Simulation summary

- HfFe₃ [P6₃/mmc]: G₀W₀@PBEsol lifetime of electrons at 2 eV by G0W0 from PBEsol 4.0 fs, inelastic mean free path of electrons at 2 eV by G0W0 from PBEsol 0.6 nm, inelastic mean free path of electrons at 5 eV by G0W0 from PBEsol 0.4 nm, lifetime of holes at 2 eV by G0W0 from PBEsol 3.5 fs, inelastic mean free path of holes at 2 eV by G0W0 from PBEsol 0.4 nm, ratio of majority to minority electrons' paths at 2 eV by G0W0 from PBEsol 4.4
- Ca₃C₆P₂ [P3̄m1]: r2SCAN volume 16.3 Å³/atom
- CsNaSn₂Sb₂ [P3m1], temperature: 600, bands: hse06, doping: 19: Boltzmann transport at a constant relaxation time (r2SCAN's bands fitted to HSE06's, with spin-orbit coupling) Seebeck coefficient with 10¹⁹ holes per cm³ at 600 K from the bands alone 217 μV/K, conductivity mass with 10¹⁹ holes per cm³ at 600 K 0.27 mₑ, complexity factor with 10¹⁹ holes per cm³ at 600 K 1.1, peak power factor with holes at 600 K for 10 fs 7.1 μW/(cm K²), peak power factor with holes at 600 K for 10 fs along the best axis 13.4 μW/(cm K²), ratio of the best axis's peak power factor with holes at 600 K to the worst axis's at that doping 3.6
- InMoS2 [R-3m]: r2SCAN+rVV10 volume 20.4 Å³/atom
- SnGe₂O₆ [Pbcn]: TASK computed excess of the least direct gap over the band gap in TASK 0.00 eV
- MgSe [P63/mmc]: r2SCAN+rVV10 volume 24.3 Å³/atom
- Sc₃Zr₂ [Cmcm], start: r²SCAN: G₀W₀@r2SCAN lifetime of electrons at 2 eV by G0W0 3.7 fs, inelastic mean free path of electrons at 2 eV by G0W0 0.7 nm, lifetime of holes at 2 eV by G0W0 1.7 fs, inelastic mean free path of holes at 2 eV by G0W0 0.5 nm, inelastic mean free path of electrons at 5 eV by G0W0 0.2 nm
- SiTe2 [I-42d]: r2SCAN bulk modulus 17 GPa
- BaY₄Ge₃Si₂O₁₇ [P1̄]: HSE06 computed band gap 5.66 eV
- BaSrCuO3 [Imm2]: r2SCAN+U density 5.88 g/cm³, energy above competing phases 27 meV/atom
- Zn₂HfTiN₄ [Pc]: DD-RSH-CAM with spin-orbit coupling computed excess of the least direct gap over the band gap by DD-RSH-CAM 0.10 eV
- (SF3)(BF4) [P31], (01-13) surface: r2SCAN+rVV10 (remark: perhaps lowered by a distortion) surface energy 0.19 J/m2
- Pt2TiO6 [Pnnm]: r2SCAN formation energy -1.51 eV/atom
- rhombohedral HgMnO₃: r2SCAN volume 10.6 Å³/atom
- Li₃Sn₃S₈ [R3̄m]: r2SCAN+rVV10 formation energy -0.77 eV/atom
- Sc₂NiOs₃ [R3̄m]: r2SCAN mean linear thermal expansion at 300 K in the full quasi-harmonic approximation by r2SCAN 7.4 10⁻⁶/K, share of the positive part of the expansion at 300 K that modes with a negative Grüneisen parameter cancel, by r2SCAN 0.00 %, mismatch between 8 × 10⁻⁶/K and the mean linear thermal expansion from 300 to 1000 K by r2SCAN 0.5 10⁻⁶/K